First-principles data

BEEF-vdW run on Ru7 Ta6 (#166), (10-11) slab, 13.1 Å film (remark: doubtful: it includes the strain energy of another functional's geometry) finished: surface energy σ = 2.6 J m-2
hybrid DFT (HSE06) run on Ga7 Pd1 Y2 (#21), yttrium-site hafnium, 1 in 6 finished: DOS within ~0.4 eV of E_F = 0.265 states/eV per atom
hybrid DFT (HSE06) run on As1 Cs1 Pb1 (#160) finished: cell volume per atom = 38 Å³/atom
MACE-MPA-0 (machine-learned potential) run on ordered HfTa0.5Nb0.5CrN3 (#5) finished: cell volume per atom = 11 Å³/atom
hybrid DFT (HSE06) run on Al1 Ba1 H1 Sn1 (#156), (11-20) slab, 9.1 Å film finished: vertical distance between the film's topmost and bottommost nuclei = 9.228 Å, minimum distance between any two atoms = 1.649 Å
r2SCAN+rVV10 run on Al3 Ni1 Rh1 Ru1 (#99), aluminum-site cadmium (next to 6 Al, 4 Ni and 4 Ru), 1 in 12 finished: DOS within ~0.4 eV of E_F = 0.332 states/eV per atom
DFT (r2SCAN) run on Au1 Ca2 Si3 Zn4 (#115), neutral silicon monovacancy (8-fold site), 30-atom cell, from the pure elements finished: ΔE_f = 1.2 eV
DFT-PBEsol run on ZnCdSnGeAs4 (P1) finished: E_mix (ref. ZnCdGe2As4 and ZnCdSn2As4, both P1) = 6.221 meV per atom
MACE-MPA-0 (machine-learned potential) run on chalcopyrite-type CuPN2, nitrogen-site arsenic, 1 in 20 finished: energy of substitution = 3.1 eV
DFT (LDA) run on Si4 Ta1 W1 (#123), (110) slab, 11.4 Å film finished: DOS within ~0.2 eV of E_F = 0.570 states/eV per atom
DFT-PBEsol run on Al3 Hf12 Ti1 (#123), neutral argon in an interstitial position, 32-atom cell, from the pure elements finished: ΔE_f = 6.2 eV
r2SCAN+D4 run on Al1 B7 N4 P4 (#8), 2D sheet, 1 layer finished: DOS within ~0.2 eV of E_F = 0.048 states/eV per atom
r2SCAN+D3(BJ) run on KRhTe2 (P-3m1), (10-10) surface, 7.1 Å film finished: surface energy σ = 0.6 J m-2
PBE0 run on Hg4 O8 Sr3 Zn1 (#166) finished: computed band gap = 4.2 eV
DFT (r2SCAN) run on As1 Ga6 P5 (#3), neutral gallium monovacancy (next to 1 As and 3 P), 24-atom cell finished: mean radial displacement of the defect's first coordination shell (positive outward) = -0.062 Å, maximum host-atom displacement = 0.182 Å
DFT-PBEsol run on Ga2 Mg3 Pd1 Y3 (#157), neutral gallium-on-magnesium antisite, 27-atom cell, from the pure elements finished: ΔE_f = -0.7 eV
DFT (r2SCAN) run on ZnAl2Te4 (P-42m), In substituting for Al, 1 in 8 finished: energy of substitution = 0.3 eV
DFT (LDA) run on Hf1 S1 Te1 (#156), 2D sheet, 3 layers (remark: doubtful) finished: workfunction = 4.9 eV
hybrid DFT (HSE06) run on TiTaSn, (001) film, about 7 Å thick, with Sb for the outermost Sn finished: DOS within ~0.2 eV of E_F = 0.431 states/eV per atom
vdW-DF3-opt2 run on ordered Cd0.5Zn0.5Se0.75Te0.25 (#160) finished: computed band gap = 0.2 eV
DFT (r2SCAN) run on Fe2GeO5 (Cmcm) finished: largest single-site spin moment (m_max) = 3.998 μB
DFT (LDA) run on Ge1 Te1 U1 (#139), (100) slab, 8.1 Å film finished: workfunction = 4.3 eV
DFT (r2SCAN) run on Al12 Ir3 Rh1 (#44) finished: enthalpy of formation = -0.7 eV/atom
HSE12 run on Al1 Co1 La1 (#14), (010) slab, 8.8 Å film finished: workfunction = 3.2 eV
r2SCAN-L run on chalcopyrite AgGaS2 (#122), gallium-site tantalum, 1 in 10 (remark: doubtful: it includes the strain energy of another functional's geometry) finished: energy of substitution = 1.5 eV
r2SCAN+rVV10 run on Co6Fe3AlIn2 (Immm) finished: cell volume per atom = 12 Å³/atom
PET-OMat-S (machine-learned potential) run on ordered Mo0.5W0.5Pd2 (#59) finished: cell volume per atom = 15 Å³/atom
WC run on Fe1 Sb1 Se1 (#14), (010) slab, 12.1 Å film finished: ionization energy = 4.6 eV
rev-vdW-DF2 run on fluorite-type PtSn2, platinum-site gallium, 1 in 8 (remark: doubtful) finished: DOS within ~0.4 eV of E_F = 0.451 states/eV per atom
DFT (r2SCAN) run on Ca2SnO4 (Pbam), Mn substituting for Ca, 1 in 8 finished: cell spin magnetic moment = 5 μB, largest single-site spin moment (m_max) = 4.441 μB
DFT (r2SCAN) run on Nb1 O4 V1 (#51), vanadium-site cobalt, 1 in 4 finished: cell spin magnetic moment = 8 μB, largest single-site spin moment (m_max) = 2.545 μB
hybrid DFT (HSE06) run on Ti2InN MAX phase, indium-site sodium, 1 in 8 finished: energy of substitution = 1.7 eV